Computed values

| formula | space group | case | theory | remark | surface energy [J/m²] |
|---|---|---|---|---|---|
| MnPtGe | P-6m2 | (11-20) surface, 8.5 Å film | MACE-MPA-0 (machine-learned potential) | - | 1.25 |
| monoclinic Cd$_{2}$HgMg$_{2}$S$_{5}$ (010) surface | Cm | t$_{film}$ = 8.2 Å | DFT-PBEsol | - | 0.46 |
| rhombohedral Cr$_{7}$Mo$_{6}$ (10-11) surface | R-3m | t$_{film}$ = 8.2 Å | SevenNet-0 (machine-learned potential) | - | 2.72 |
| cubic In$_{2}$OTi$_{6}$ (111) surface | Fm-3m | t$_{film}$ = 19.1 Å | HISS | doubtful: it includes the strain energy of another functional's geometry | 2.26 |
| tetragonal Ge$_{2}$Hf$_{3}$ (101) surface | P4/mbm | t$_{film}$ = 8.1 Å | hybrid DFT (HSE06) | doubtful: it includes the strain energy of another functional's geometry | 2.28 |
| Pb3SSeTe | C2/m, no. 12 | (100) face, 13.0 Å film | HISS | doubtful: it includes the strain energy of another functional's geometry | 0.24 |
| tetragonal Co$_{2}$Sb$_{2}$Sr (100) surface | I4/mmm | t$_{film}$ = 8.6 Å | DFT-PBEsol | - | 1.00 |
| tetragonal Al$_{5}$Ta$_{4}$ (110) surface | I4/mmm | t$_{film}$ = 12.5 Å | DFT (r2SCAN) | - | 2.54 |
| RhTeS2 | R-3m | (11-20) surface, 7.1 Å film | SevenNet-l3i5 (machine-learned potential) | - | 0.53 |
| tetragonal SbTeU (100) surface | P4/nmm | t$_{film}$ = 8.5 Å | MACE-MPA-0 (machine-learned potential) | - | 0.74 |
| monoclinic Al$_{5}$P$_{4}$Sb (010) surface | Cm | t$_{film}$ = 7.9 Å | DFT-PBEsol | - | 0.84 |
| Nb5Ga3 | I4/mcm | (101) surface, 11.3 Å film | hybrid DFT (HSE06) | doubtful: it includes the strain energy of another functional's geometry | 2.34 |
| rhombohedral As$_{3}$Ga$_{4}$InN$_{2}$ (11-20) surface | R3m | t$_{film}$ = 3.7 Å | DFT-PBEsol | - | 0.14 |
| TiMn2Sb | Fm-3m | (110) surface, 8.5 Å film | vdW-DF2 | doubtful: it includes the strain energy of another functional's geometry | 0.92 |
| Ti2Bi | I4/mmm | (100) surface, 10.2 Å film | DFT-PBEsol | - | 1.47 |
| TiTaMo4 | Cmmm | (100) surface, 8.9 Å film | r2SCAN+SOC | doubtful: it includes the strain energy of another functional's geometry | 2.83 |
| orthorhombic BiSc$_{5}$Se$_{4}$ (001) surface | Immm | t$_{film}$ = 9.7 Å | HSEsol | doubtful: it includes the strain energy of another functional's geometry | 0.95 |
| tetragonal Al$_{4}$Pd$_{5}$Ta (101) surface | P4/mmm | t$_{film}$ = 5.8 Å | DFT (r2SCAN) | - | 1.89 |
| GeNiZr half-Heusler (110) surface | - | t$_{film}$ = 6.2 Å | vdW-DF | doubtful: it includes the strain energy of another functional's geometry | 2.07 |
| tetragonal BiHfMg (100) surface | P4/nmm | t$_{film}$ = 10.8 Å | HISS+SOC | doubtful: it includes the strain energy of another functional's geometry | 1.13 |
| BaTiO3 | C2/m | (001) surface, 12.1 Å film | DFT (r2SCAN) | - | 0.73 |
| tetragonal CuGa$_{2}$Hf$_{2}$ (100) surface | P4/mbm | t$_{film}$ = 9.5 Å | DFT-PBEsol | - | 2.12 |
| cubic Ga$_{2}$PdRu (110) surface | Fm-3m | t$_{film}$ = 10.7 Å | PET-OMat-S (machine-learned potential) | - | 0.99 |
| VPt2Pd6 | Fmmm | (100) surface, 5.8 Å film | PET-OMat-S (machine-learned potential) | - | 1.74 |